Computed values

| Crystal | Space group | System | Method | Remark | Result |
|---|---|---|---|---|---|
| single Ta adatom on the Si-terminated (101̄2) surface of C40-TaSi₂ | - | ideal cut, lowest-energy termination | RPBE | the same calculation in r2SCAN missed its lab check on pure metals' adatoms; its lowest form is Ta on Si's site plus Si adatom; a lower path may exist; uses lower magnetic states in which it wasn't relaxed; this ideal face wouldn't be stable in equilibrium | barrier height for migration along the [010] direction 1.65 eV; activation energy Q for [010] diffusion, formation plus migration, at exact stoichiometry and 300 °C 3.03 eV; diffusion barrier along [010] measured from the lowest-energy metastable state on the pathway 1.17 eV; saddle-point energy Esp for jumps parallel to [010], measured from the unreconstructed defect 1.10 eV; diffusion barrier Em perpendicular to [010] 2.60 eV; effective diffusion barrier across [010], formation energy plus migration barrier, stoichiometric crystal at 300 °C 3.98 eV |
| ordered Mg₀.₇₅Cd₀.₂₅Te | P4̄3m | W_Cd defect, an ordered alloy | r2SCAN+rVV10 | - | nearest-neighbour distance dNN of W (neighbour: Te), charge +1 2.71 angstrom; off-centre displacement of the W atom at charge +1 0.10 angstrom; nearest-neighbour distance dNN of W (neighbour: Te), charge -1 2.79 angstrom; off-centre displacement of the W atom at charge -1 0.03 angstrom |
| rhombohedral LaAlO₃ | - | Fe_Al defect, in its lowest form at each charge | HSE06 | rough, as the host's stress is far from linear; not checked against measurements | pressure coefficient of ε(0/-1) − EV 27 meV/GPa; pressure coefficient of EC − ε(0/-1) -36 meV/GPa |
| V_O defect in the interface region of Al₂SiO₅ on GaN(0001) | - | 1.1 Å into the amorphous Al2SiO5 from interface 2, the N face, (000-1), of GaN against Al2SiO5 | TASK | one site in one model; a lower structure may be missing; the same calculation in HSE06 missed its lab check | trap energy ET − EV for the +2/0 transition, with respect to the GaN valence band 2.05 eV |
| Al(C2H5)Cl2 adsorbed on Al-terminated NiAl(100) | - | - | RPBE//rev-vdW-DF2 | the same calculation in rev-vdW-DF2 missed its lab check | adsorption energy (negative values indicate binding) -1.69 eV; formation energy taking Al(s), CH₄(g), HCl(g) and H₂(g) as the reference states -2.19 eV |
| (101̄0) face of AlN whose topmost Al atoms each carry one OH and whose topmost N atoms each carry one H | - | band of the Al-O stretch of OH bonded to Al (mixed with the bend of OH bonded to Al; motion of the slab's own bonds; 4 modes per cell) at the reacting site before the step O-H* + HfCl4 → O-HfCl3* + HCl, 0.9 nm² cell | r2SCAN+rVV10 | - | lowest harmonic frequency in the band 758 1/cm; ω_harm (highest mode of the band) 793 1/cm |
| Si dangling bond (backed by two Si and one Ge) with added Cl near the interface of SiO2 on Si0.5Ge0.5(001) strained to Si | - | 0.8 Å into the Si0.5Ge0.5 from interface 2 | r²SCAN | one site in one model; the site was built around H, so may be tight; a lower structure may be missing; not checked against measurements | energy required to remove the Cl atom to a free neutral atom at fixed defect charge 0 3.45 eV; chlorine binding energy referenced to the free atom (Fermi energy at the Si₀.₅Ge₀.₅ valence-band maximum, positive if favourable) 3.45 eV; energy gain on capture of a neutral Cl atom from vacuum (Fermi level at the centre of the Si₀.₅Ge₀.₅ gap, positive if exothermic) 3.44 eV; Eb vs. free Cl atom (EF = Ec of Si₀.₅Ge₀.₅, > 0 if bound) 3.23 eV |
| Si(001)-2×1 surface without adsorbates | - | band of the bend of SiH bonded to Ge and two Si (2 modes per cell) at the reacting site after the step Ge2H6(g) → Ge2H5* + H* (at the two atoms of one dimer (bare Si and bare Ge)), 2.4 nm² cell | rev-vdW-DF2 | the product may have lower forms | intensity-weighted ⟨ν̃_harm⟩ 592 1/cm |
| Al(CH₃)₃* → Al(CH₃)₂* + CH₃* on Cl-precovered, Al-terminated Al₃Ta(110) (8.6 Cl/nm²) | - | 1.4 nm² cell | harmonic transition-state theory on rev-vdW-DF2 | this method missed its lab check on clean surfaces' barriers; the layer has a lower arrangement that the search missed; the surface itself rearranges; counts from the reactant's rearranged layer; the top may be too high, as its layer is in a higher form than the reactant's; may include a further rebuilding of the surface; any barrier to entering the layer is left out; only an estimate, as no saddle converged | log10 of the reactive sticking coefficient at 300 °C, neglecting site blocking by the layer -8.4 |
| an extra Y atom in amorphous Hf41Si11N48 | - | relaxed from the largest voids, mean over sites | r²SCAN | not checked against measurements; a learned potential made the glass | solution energy referenced to bulk Y -0.14 eV |
| amorphous Si3N4 with 4.3 NH2 and 4.3 NH per nm² | - | etch step (*N)2SiF2 + HF(g) + HF(g) → (*N)SiF3 + *NH + HF(g) (HF breaking the Si-N back bond, with a second HF as the proton's relay; once the site has reacted with 1 HF), at the Si that starts bonded to F at 1.59, F at 1.61, N at 1.73 and N at 1.75 Å, whose 1.73 Å bond breaks, 1.16 nm² cell | r2SCAN+rVV10 | one patch of a glass that a learned potential made; one site of one small amorphous model; the surface is metastable, as it has a lower form | zero-point energy difference, transition state minus isolated reactants 0.15 eV |
| surface reaction CF₂C(O)CHC(CF₃)O* → CF₂C(O)CC(CF₃)O* + H* over η2-CuAl(001) (Al/Cu termination, b < c < a setting) | - | - | rev-vdW-DF2 | this method missed its lab check | forward barrier Ea,fwd, referenced to the adsorbed reactant 1.71 eV |
| cubic Y2O3 | Ia-3 | N on O's site next to Si on Y's site, charge -1, spin 1/2, on the Y site with 6 O at a mean 2.28 Å, about C1 symmetry, nucleus: O with 4 Y at 2.23 to 2.30 Å, 4.26 Å from the atom with the most spin | HSE06 | this charge is never the stable one | principal component of A(¹⁷O) with the smallest absolute value -13.8 MHz; intermediate-magnitude principal value of the ¹⁷O hyperfine tensor -14.6 MHz; oxygen-17 hyperfine interaction tensor eigenvalue farthest from zero -25.0 MHz; core-polarization contribution to the ¹⁷O isotropic hyperfine coupling constant 2.12 MHz |
| a shorted capacitor of polar (Pca21) Hf0.5Zr0.5O2 (001) between O-ended RuO2(100) electrodes | - | 6 cation planes thick, ordered alloy, rutile RuO2 strained to fit the film, abrupt single-domain model, polarization counted from cubic fluorite, polarity named as it started | r2SCAN+rVV10 | not checked against measurements | avg. out-of-plane polar cation–anion offset (bulk) 0.29 angstrom |
| ZrSiO₄ | I4₁/amd | V_Zr defect, net spin 2 μB at charge +2 and 1 μB at charge +1 | HISS | this method missed its lab check | transition level ε(2+/+) measured from the VBM 1.39 eV; transition level ε(2+/+) measured down from the CBM 6.02 eV |
| Pd₂Si | P6̄2m | single additional Ir atom, having taken the site of one Pd, which it pushed off | r²SCAN | - | Bader charge on Ir -1.47 e; local magnetic moment on Ir 0 μ_B; relaxation volume 18.3 Å³; shortest Ir-Si interatomic distance 2.32 angstrom; shortest Ir-Pd interatomic distance 2.75 angstrom |